formula & symmetry & system & theory & remark & result \\
\hline
HfN & Fm-3m & dissolved Sc, rich limits set by the pure elements or spontaneous vacancies, ignoring other compounds & r2SCAN & this method missed its lab check & equilibrium E_a for Hf-vacancy-assisted diffusion from the ground-state site, Hf-rich 5.60 eV; activation energy for Hf-vacancy-mediated diffusion at equilibrium under N-rich conditions, referenced to the most stable site 4.71 eV \\
HfC & Fm-3m & dissolved Re, rich limits set by the pure elements or spontaneous vacancies, ignoring other compounds & RPBE on r2SCAN geometries & the same calculation in r2SCAN missed its lab check; this route is in doubt & equilibrium E_a for Hf-vacancy-assisted diffusion from the ground-state site, Hf-rich 11.41 eV; activation energy for Hf-vacancy-mediated diffusion at equilibrium under C-rich conditions, referenced to the most stable site 10.29 eV \\
HfB2 (hafnium diboride) & P6/mmm, hexagonal & Al solute, rich limits set by the pure elements or spontaneous vacancies, ignoring other compounds & optB86b-vdW on r2SCAN geometries & the same calculation in r2SCAN missed its lab check; may not be converged with the cell's size; this route is in doubt & equilibrium E_a for Hf-vacancy-assisted diffusion from the ground-state site, Hf-rich 11.38 eV; activation energy for Hf-vacancy-mediated diffusion at equilibrium under B-rich conditions, referenced to the most stable site 6.96 eV \\